Formula & Symmetry & Functional & Result \\
\hline
Au2ClF3 & C2 & r2SCAN+SOC & density of states N(E) averaged over approximately E$_{F}$ ± 0.2 eV 0.234 states/eV per atom \\
NbS & P-6m2 & LDA (VWN) & density of states N(E) averaged over approximately E$_{F}$ ± 0.2 eV 0.632 states/eV per atom; ⟨v$_{F}$⟩ 5.563 10⁵ m/s \\